When La2GaAlN4 (Pbca) is calculated with r²SCAN, the atomic volume is 14.5 Å³/atom. When ScAlO3 (Pnma) is calculated with HSE, the atomic volume is 11.3 Å³/atom. When the (101) face of molybdenum(IV) oxide (Pnma) is calculated with RPBE, the RPBE adsorption energy of H is -0.29 eV. When AlSi7C7N (Pmn2_1) is calculated with HSE, the computed energy band gap is 3.27 eV. We ran r²SCAN on the (10-10) face of InTi3N2 (P6_3/mmc) and found that its surface energy per unit area is 1.58 J m⁻². When TlNbO4 (P2/c) is calculated with r²SCAN, the formation enthalpy is -2.04 eV/atom. When the (010) face of BaMgO2 (Cmcm) is calculated with r²SCAN, the surface energy per unit area is 0.95 J m⁻². When Ba4Ni3Cr(P2O7)4 (P1) is calculated with r2SCAN+U (remark: the magnetic order is undecided), the net spin moment is 0.14 Bohr magnetons per atom. When Sr4Bi2ScInO12 (P-1) is calculated with r2SCAN+rVV10, the rigidity modulus is 72 GPa and the elastic modulus is 185 GPa. When AgBiO2 (R-3m) is calculated with r²SCAN, the density is 7.88 g/cc, the formation energy ΔE_cp relative to the most competing phases is 102 meV atom⁻¹ and the cohesive energy (E_coh) is 3.47 eV/atom. When Bi15MoSb16Te48 (Cm) is calculated with r2SCAN+rVV10, the atomic volume is 33.7 Å³/atom. When Zr3Pb2B4 (P-6m2) is calculated with r²SCAN, the rigidity modulus is 81 GPa and the elastic modulus is 191 GPa.